DFT results

1. IrPdNi5 (No. 44): PBEsol mass density 12.04 g/cc, average distance from each atom to its closest neighbor 2.436 Å, a-axis length 2.576 Å, unit-cell parameter b 3.527 Å, c lattice constant 17.98 Å, ⟨d⟩ from the Ir site to its 12 NNs 2.611 Å
2. Ca2VO4 (No. 139): r2SCAN mass density 3.888 g/cc, average distance from each atom to its closest neighbor 2.010 Å, a-axis length 3.715 Å, c lattice constant 12.08 Å, ⟨d⟩ from the V site to its 6 NNs 1.901 Å